Simulation summary

cubic Be3CdTe4 (P-43m) by SCAN0 => volume 25.1 Å3/atom
tetragonal ordered Mg0.5Zn0.5Te (I-42d), -0.5% (110) biaxial strain by DFT-r2SCAN => volume 31.0 Å3/atom
tetragonal ordered ScAl0.5Ga0.5 (P4/mmm) by rev-vdW-DF2 => volume 18.8 Å3/atom
NaLi2Zr3Rh3Sn3 (Imm2), at 12 GPa by DFT-HSE06 => volume 15.7 Å3/atom
CdIn2Te2Se2 (C2) by PET-OMat-S (machine-learned potential) => volume 33.9 Å3/atom
rhombohedral CaLaTi2O6 (R32) by HSE12s+SOC => volume 11.5 Å3/atom
tetragonal Pd5SnP (P4/mmm) by optB88-vdW => volume 16.0 Å3/atom
orthorhombic AgBiSF2 (Cmcm) by PET-MAD-S 1.6 (machine-learned potential) => volume 19.5 Å3/atom
hexagonal Pd2Au3In3 (P-62m) by SOGGA11 => volume 19.0 Å3/atom
monoclinic Ba2Ca4SeS5 (C2/m) by DFT-r2SCAN => volume 27.2 Å3/atom
RbKO6 (C2/m) by DFT-r2SCAN => volume 17.0 Å3/atom
hexagonal Pt5In (P-62m), -0.8% (0001) biaxial strain by mBEEF => volume 15.3 Å3/atom
monoclinic InHBr (C2/m) by DFT-PBEsol => volume 28.8 Å3/atom
CdHgZn2Te4 (P3m1) by DFT-HSE06 => volume 32.2 Å3/atom
rhombohedral TaWMoN3 (R3) by LAK => volume 10.6 Å3/atom
rhombohedral ordered Sn0.5Ge0.4Si0.1 (R3m) by DFT-r2SCAN => volume 28.7 Å3/atom